Computed values

monoclinic Ba4F4Si in C2/m, No. 12 | DFT (PBEsol) | volume 28 Å³/atom
rhombohedral AlNb2Ru4Ti in R3m, No. 160, R3m order with 50% unlike pairs | SevenNet-l3i5 (machine-learned potential) | volume 15 Å³/atom
CaV2In4 in I4/mmm | DFT (PBEsol) (remark: not the ground state) | volume 20 Å³/atom
ZrTiIr in Imma, +0.5% biaxial strain in the (001) plane | DFT (PBEsol) | volume 17 Å³/atom
orthorhombic Bi2Ge in Pbam, No. 55 | SevenNet-0+D3(BJ) (machine-learned potential) | volume 31 Å³/atom
monoclinic Cd2Pb4SeTe5 in C2/m, No. 12, -3% biaxial strain in the (001) plane | DFT (PBEsol) | volume 30 Å³/atom
monoclinic SeSnTe5Zn5 in Cm, No. 8 | DFT (PBEsol) | volume 28 Å³/atom
trigonal Co2La6Ni in P-31m, No. 162 | DFT-LDA | volume 28 Å³/atom
rhombohedral O7SW4 in R3, No. 146 | vdW-DF2 | volume 13 Å³/atom
rhombohedral La2O6SnSr in R-3, No. 148 | SG4 | volume 16 Å³/atom
NbIrGa5 in P4/mmm, at 5 GPa | DFT-LDA | volume 15 Å³/atom
rhombohedral GaSbSe2Te in R3m, No. 160, at 4 GPa | DFT-LDA | volume 23 Å³/atom